First-principles data

Calculations on RbLiMgF4 (space group P4/mmm) (at 4 GPa) with GGA-PBEsol yield a unit-cell edge length a of 3.818 angstrom, a lattice constant c of 6.540 angstrom, a mass density of 3.357 g/cm³, a mean nearest-neighbour distance of 2.069 angstrom, a minimum first-shell coordination distance d_min of Li of 1.909 angstrom and a distance from lithium to the furthest atom in its first coordination sphere of 1.909 angstrom.
With HSE, we obtain for a freestanding sheet of diantimony trisulfide (under an in-plane biaxial strain of -1%) an ionisation energy of 5.90 eV.
With PBE+U, we obtain for Mg2VGaO5 (space group Cc) a unit-cell edge length a of 14.85 angstrom, a cell length b of 5.381 angstrom, a lattice constant c of 5.361 angstrom and a β angle of the conventional unit cell of 110.8 deg.
Calculations on NbFePb2O6 (space group P4/mmm) with SevenNet-l3i5 (machine-learned potential) yield a volume of 13.3 Å^3/atom.
With BLYP, we obtain for beta-trisilicon tetranitride a harmonic mean of the directional hole effective masses of 1.087 m_e.
With PET-OMat-S (machine-learned potential), we obtain for Hg4SSe2Te (space group Cm) a lowest Γ-point phonon frequency excluding acoustic modes (imaginary reported as negative) of -48.25 1/cm.
With GGA-PBE, we obtain for Al2Cu3Co2 (space group R3m) ((0001) biaxial strain, ε = +1%) a mean density of states in a window of roughly ±0.2 eV centred on E_F of 0.727 states/eV per atom, a spin polarization near E_F of -48.59 % and a maximum atom-resolved spin moment of 1.655 Bohr magnetons.
Calculations on a freestanding sheet of Sn2CO2 (under an in-plane biaxial strain of +6%) with WC (remark: without LO-TO splitting) yield a highest optical phonon frequency at Γ of 630 1/cm.
Calculations on CrIn6O12 (space group R-3) with CHGNet 0.3.0 (machine-learned potential) yield a lowest Γ-point phonon frequency excluding acoustic modes (imaginary reported as negative) of -136.6 1/cm.
Calculations on CrFeHfGe2 (space group Pbcm) with GGA-PBE yield a total magnetic moment per atom of 0.08 Bohr magnetons per atom.
Calculations on PtHfS4 (space group P2/m) ((100) biaxial strain, ε = +2%) with PBE+D3(BJ) yield a theoretical lowest direct bandgap of 0.895 eV.
With PET-OMat-S (machine-learned potential), we obtain for Sn2C3Si3 (space group R3m) a lowest Γ-point phonon frequency excluding acoustic modes (imaginary reported as negative) of -298.2 1/cm.